First-principles data

r2SCAN meta-GGA gives TaCoAg intermetallic (Cmcm) a volume per atom of 15 A^3/atom.

r2SCAN meta-GGA predicts that HgAt (Fm$\bar{3}$m) has a volume per atom of 36 A^3/atom.

r2SCAN meta-GGA predicts that IrCo$_{4}$Pt$_{2}$ intermetallic (R3m) (remark: doubtful: it includes the strain energy of another functional's geometry) has a heat of formation of 0.0 eV atom⁻¹.

Hartree-Fock predicts that beta-MoSi2 (P6222) (-1.5% uniaxial strain along [11-20]) has a calculated minimum direct energy gap of 5.938 eV.

r2SCAN meta-GGA gives Mg2Sc2Ti (I4/mmm) (+0.75% shear strain between [001] and [110]) a calculated bandgap of 0.0 eV.

GGA-PBEsol predicts that ZrNbGa intermetallic (I4/mmm) has a heat of formation of -0.5 eV atom⁻¹.

SevenNet-0+D3(BJ) (machine-learned potential) gives C$_{2}$H$_{12}$F$_{6}$N$_{6}$Ti (C2/m) ((001) in-plane biaxial strain of +2.4%) an energy relative to the unstrained structure of 2.346 meV per atom and an average in-plane normal stress (+ tensile, − compressive) of 1.485 GPa.

GGA-PBEsol predicts that BaRhPb$_{3}$ intermetallic (I4mm) (remark: without LO-TO splitting) has a highest phonon wavenumber at q = 0 (without LO–TO splitting) of 177 1/cm.